DFT results

the gas-phase reaction Ge(vinyl)Cl3 → GeHCl3 + C2H2 / ωB97M(2)//PBE0-D3(BJ) (remark: not checked against measurements) / ΔH(298 K) of reaction 177.9 kJ mol⁻¹
oxidative addition CuCl(g) + SiH2Cl2(g) → CuH(SiHCl2)Cl(g) / ωB97M-V//ωB97X-D3(BJ) (remark: this method missed its lab check on transition metals' reaction enthalpies; a species has a lower, rearranged form; the path may end in a higher isomer of the product; a species is a high-lying triplet, not what would really form) / molar reaction enthalpy ΔrH at T = 298 K 211.2 kJ mol⁻¹ / reaction free energy ΔG at 100 °C and 1 bar 251.5 kJ mol⁻¹ / reaction free energy ΔG at 200 °C and 1 bar 263.2 kJ mol⁻¹ / reaction free energy ΔG at 300 °C and 1 bar 274.9 kJ mol⁻¹ / reaction free energy ΔG at 400 °C and 1 bar 286.5 kJ mol⁻¹
the gas-phase reaction Hf(NMe2)3(NEtMe) → Hf(NHMe)(NMe2)3 + C2H4 / PBE0-D3(BJ) (remark: not checked against measurements) / ΔH(298 K) of reaction 99.2 kJ mol⁻¹ / ΔS_rxn at 298 K and 1 bar 179 J/(mol K)
gas-phase reaction MoCl5 + Si(NH2)(OSiH3)3 → Mo(NH2)Cl4 + SiCl(OSiH3)3, second reactant: a molecular model of an amino group on oxide; surface modeled: silicon oxynitride / PBE0-D3(BJ)//ωB97X-D3(BJ) (remark: not checked against measurements) / molar reaction enthalpy ΔrH at T = 298 K -52.3 kJ mol⁻¹
gas-phase reaction HfBr4 + H2O → HfBr3(OH) + HBr / ωB97M-V//PBE0-D3(BJ) (remark: not checked against measurements) / ΔH(298 K) of reaction 5.6 kJ mol⁻¹ / ΔG_rxn at 298 K and 1 bar -1 kJ mol⁻¹ / ΔG_rxn at 500 K and 1 bar -7 kJ mol⁻¹ / ΔG_rxn at 700 K and 1 bar -14 kJ mol⁻¹
gas-phase reaction MoOCl4 + Si(OH)2(OSiH3)2 → MoO(OSi(OH)(OSiH3)2)Cl3 + HCl, second reactant: a molecular model of a geminal silanol; surface modeled: silica / r2SCAN-D4//ωB97X-D3(BJ) (remark: not checked against measurements; the new group bends back onto the metal, which a surface may not allow) / molar reaction enthalpy ΔrH at T = 298 K -29.8 kJ mol⁻¹
gas-phase ligand-exchange reaction SiCl(CH3)3 + AlH3 → SiHCl(CH3)2 + AlH2(CH3) / CCSD(T)//ωB97X-D3(BJ) (remark: not checked against measurements) / molar reaction enthalpy ΔrH at T = 298 K 8.2 kJ mol⁻¹
gas-phase reaction BH2F → BF + H2 / optB88-vdW//PBE0-D3(BJ) (remark: not checked against measurements) / enthalpy change for the reaction at 298 K 207.0 kJ mol⁻¹